compound  space group  system  method  remark  result
tetragonal ScGeTe  P4/nmm  (100) slab, 9.6 Å film  AM05  doubtful  density of states within about 0.2 eV of the Fermi level 0.519 states/eV per atom
rhombohedral Co3Zn  R-3m  (11-20) slab, 3.8 Å film  DFT (r2SCAN)  -  density of states within about 0.2 eV of the Fermi level 0.796 states/eV per atom; spin polarisation near the Fermi level -66.83 %; largest spin moment on one atom 2.102 μB
Zr3Te  -  (110) film, about 10 Å thick  hybrid DFT (HSE06)  -  density of states within about 0.2 eV of the Fermi level 0.730 states/eV per atom
monoclinic Au3Ag7  C2/m  -  hybrid DFT (HSE06)  doubtful  density of states within about 0.2 eV of the Fermi level 0.182 states/eV per atom
tetragonal Sc4AsSe4  I4/m  -  DFT-PBEsol  -  density of states within about 0.2 eV of the Fermi level 0.280 states/eV per atom
Sc3CoIn  P63/mmc  (10-10) surface, 17.7 Å film  r²SCAN+rVV10  -  density of states within about 0.2 eV of the Fermi level 0.758 states/eV per atom
BaNiRuGe2  I-4m2  -  DFT (LDA)  -  density of states within about 0.2 eV of the Fermi level 0.341 states/eV per atom
Sc5RhAu4  P4/mmm  (110) surface, 4.7 Å film  DFT-PBEsol  -  density of states within about 0.2 eV of the Fermi level 0.933 states/eV per atom
NpPt  Cmcm  (010) surface, 10.3 Å film  DFT-PBEsol  -  density of states within about 0.2 eV of the Fermi level 4.060 states/eV per atom; spin polarisation near the Fermi level 84.61 %; largest spin moment on one atom 3.650 μB
Y6CSe3S2  C2/m  (010) surface, 17.4 Å film  DFT-PBEsol  -  density of states within about 0.2 eV of the Fermi level 0.486 states/eV per atom
Au3GaSn  P21/m  (010) surface, 8.4 Å film  r²SCAN+SOC  -  density of states within about 0.2 eV of the Fermi level 0.352 states/eV per atom
monoclinic Pt5P2  C2/c  (001) slab, 11.0 Å film  hybrid DFT (HSE06)  -  density of states within about 0.2 eV of the Fermi level 0.348 states/eV per atom